DFT results

orthorhombic Ru₆GaAl₅ (Immm, No. 71), 99Ru Mössbauer spectrum
functional: r²SCAN
mean isomer shift δ with respect to metallic ruthenium: -0.41 mm/s

tetragonal Sc₂CoRu₅B₂ (P4/mbm, No. 127), 99Ru Mössbauer spectrum
functional: r²SCAN
mean isomer shift δ with respect to metallic ruthenium: -0.15 mm/s

Ru3RhAl4 (P4/mmm), 99Ru Mössbauer spectrum
functional: r²SCAN
mean isomer shift δ with respect to metallic ruthenium: -0.39 mm/s

orthorhombic MnRu₃ (Imm2, No. 44), 99Ru Mössbauer spectrum
functional: r²SCAN
mean isomer shift δ with respect to metallic ruthenium: 0.04 mm/s

tetragonal Zr₂Ru₅ZnB₂ (P4/mbm, No. 127), 99Ru Mössbauer spectrum
functional: r²SCAN
mean isomer shift δ with respect to metallic ruthenium: -0.23 mm/s

Sc2HfRu3 (P4/mmm), 99Ru Mössbauer spectrum
functional: r²SCAN
mean isomer shift δ with respect to metallic ruthenium: -0.11 mm/s

triclinic RuMo₂Se₄ (P1, No. 1), 99Ru Mössbauer spectrum
functional: r²SCAN
mean isomer shift δ with respect to metallic ruthenium: -0.39 mm/s

ZrNbRu2Si2 (Pm), 99Ru Mössbauer spectrum
functional: r²SCAN
mean isomer shift δ with respect to metallic ruthenium: -0.20 mm/s

tetragonal Yb₂Ru₃Ga₁₀ (P4/mbm, No. 127), 99Ru Mössbauer spectrum
functional: r²SCAN
mean isomer shift δ with respect to metallic ruthenium: -0.46 mm/s

orthorhombic HfRu₆Ga₅ (Cmmm, No. 65), 99Ru Mössbauer spectrum
functional: r²SCAN
mean isomer shift δ with respect to metallic ruthenium: -0.53 mm/s

Y6NiRu5 (Cmmm), 99Ru Mössbauer spectrum
functional: r²SCAN
mean isomer shift δ with respect to metallic ruthenium: -0.18 mm/s

monoclinic ScNb₅Ru₆ (P2/m, No. 10), 99Ru Mössbauer spectrum
functional: r²SCAN
mean isomer shift δ with respect to metallic ruthenium: 0.02 mm/s

orthorhombic Sc₆NiRu₅ (Immm, No. 71), 99Ru Mössbauer spectrum
functional: r²SCAN
mean isomer shift δ with respect to metallic ruthenium: -0.10 mm/s

tetragonal Ti₂Ru₅GaB₂ (P4/mbm, No. 127), 99Ru Mössbauer spectrum
functional: r²SCAN
mean isomer shift δ with respect to metallic ruthenium: -0.21 mm/s

monoclinic Sr₂Ru₃B₅ (C2, No. 5), 99Ru Mössbauer spectrum
functional: r²SCAN
mean isomer shift δ with respect to metallic ruthenium: -0.07 mm/s

orthorhombic Ti₄Ru₃Rh (Pmmm, No. 47), 99Ru Mössbauer spectrum
functional: r²SCAN
mean isomer shift δ with respect to metallic ruthenium: 0.02 mm/s

monoclinic Hf₂Ru₃Ga₂ (C2/m, No. 12), 99Ru Mössbauer spectrum
functional: r²SCAN
mean isomer shift δ with respect to metallic ruthenium: -0.32 mm/s

monoclinic Ta₅NbRu₄ (C2/m, No. 12), 99Ru Mössbauer spectrum
functional: r²SCAN
mean isomer shift δ with respect to metallic ruthenium: -0.01 mm/s

monoclinic U₂Ru₃Si₅ (C2/c, No. 15), 99Ru Mössbauer spectrum
functional: r²SCAN
mean isomer shift δ with respect to metallic ruthenium: -0.20 mm/s

rhombohedral ScZr₂Ru₄Ga (R-3m, No. 166), 99Ru Mössbauer spectrum
functional: r²SCAN
mean isomer shift δ with respect to metallic ruthenium: -0.26 mm/s

orthorhombic MoRu₆Ga₅ (Immm, No. 71), 99Ru Mössbauer spectrum
functional: r²SCAN
mean isomer shift δ with respect to metallic ruthenium: -0.51 mm/s

Sc3HfRu4 (R-3m), 99Ru Mössbauer spectrum
functional: r²SCAN
mean isomer shift δ with respect to metallic ruthenium: -0.11 mm/s

Ru3Al2B2 (Cmmm), 99Ru Mössbauer spectrum
functional: r²SCAN
mean isomer shift δ with respect to metallic ruthenium: -0.48 mm/s

orthorhombic Ru₂Sn₃ (Pcca, No. 54), 99Ru Mössbauer spectrum
functional: r²SCAN
mean isomer shift δ with respect to metallic ruthenium: -0.70 mm/s

tetragonal Ta₂Ru₃In (P4/mmm, No. 123), 99Ru Mössbauer spectrum
functional: r²SCAN
mean isomer shift δ with respect to metallic ruthenium: -0.25 mm/s

trigonal V₄Mo₂Ru₃ (P-3m1, No. 164), 99Ru Mössbauer spectrum
functional: r²SCAN
mean isomer shift δ with respect to metallic ruthenium: 0.13 mm/s

TaRuB (Pmma), 99Ru Mössbauer spectrum
functional: r²SCAN
mean isomer shift δ with respect to metallic ruthenium: -0.09 mm/s

tetragonal Zr₂Ru₃In (P4/mmm, No. 123), 99Ru Mössbauer spectrum
functional: r²SCAN
mean isomer shift δ with respect to metallic ruthenium: -0.30 mm/s

orthorhombic WRu₆Al₅ (Cmmm, No. 65), 99Ru Mössbauer spectrum
functional: r²SCAN
mean isomer shift δ with respect to metallic ruthenium: -0.34 mm/s

hexagonal URuSn (P-62m, No. 189), 99Ru Mössbauer spectrum
functional: r²SCAN
mean isomer shift δ with respect to metallic ruthenium: -0.13 mm/s

tetragonal Sc₄Ru₃Si (P4/mmm, No. 123), 99Ru Mössbauer spectrum
functional: r²SCAN
mean isomer shift δ with respect to metallic ruthenium: -0.13 mm/s

monoclinic V₂Ru₃Ir₃ (Pm, No. 6), 99Ru Mössbauer spectrum
functional: r²SCAN
mean isomer shift δ with respect to metallic ruthenium: 0.00 mm/s